Computed values

Compound & Space group & System & Functional & Near-Fermi-level density of states (DOS, window half-width ≈ 0.4 eV) [states/eV per atom] \\
\hline
RuAl₅ & I4/mcm & Pt substitutional on Ru, substituted fraction x = 1/8 & DFT (LDA) & 0.423 \\
δ′-Ti2N & I41/amd & In substituting for Ti, 1 in 20 & DFT-r2SCAN & 0.508 \\